Calculations on an O atom (in C12H14O3Y; bonded to O and C; one of 2 alike) of the adsorbed product of the step O-Y(MeCp)2* + O3 → O-Y(MeCp)(MeCpO3)* (earlier: Y(MeCp)3 binds at O-H and loses MeCp as MeCpH) on (101)-oriented α-cristobalite SiO2 with a single-silanol surface concentration of 4.9 × 10¹⁴ cm⁻² (coverage 0.61 per nm²) with PBEsol ΔSCF on r2SCAN+rVV10 geometries (remark: its lab check passed, but had no case like this; the product may have lower forms; less sure, as electrons probably drifted into a level that the hole pulls down) yield a binding energy Eb of the oxygen 1s level with respect to the vacuum level of the surface without adsorbates (calibrated to one measured line) of 538.73 eV and a binding energy offset of the oxygen 1s photoemission peak from the substrate's own peak of 0.79 eV.